According to r2SCAN molecular dynamics, one impact of a neutral 50 eV Ar atom on adsorbate-free monoclinic HfO₂(-111) (incident at 55° from the normal, on a line that passes 1.49 Å from O 0.6 Å below the top and 0.70 Å from Hf 0.9 Å below the top, slab at 0 K, depths below the host's highest atom, negative above it) (remark: one trajectory, not a mean) has a projectile depth at 105.8 fs of -3.40 Å.
According to r2SCAN molecular dynamics, one impact of a neutral 75 eV Ar atom on Si(100)-(2×1) surface with all dimers doubly occupied by F (one per dimer atom) (incident along the normal, aimed at a point 0.1 Å from the middle of the widest gap between the top atoms, on a line that passes 1.89 Å from Si 1.2 Å below the top and 0.15 Å from Si 2.5 Å below the top, slab at 0 K, depths below the host's highest atom, negative above it) (remark: the slab is thin for this impact; one trajectory, not a mean) has a projectile depth at 21.3 fs of 0.51 Å, a projectile depth at 25.1 fs of 1.15 Å, a projectile depth at 26.9 fs of 1.39 Å, a projectile depth at 87.1 fs of 2.97 Å, a projectile depth at 211.9 fs of 3.58 Å and a projectile depth at 336.9 fs of 3.14 Å.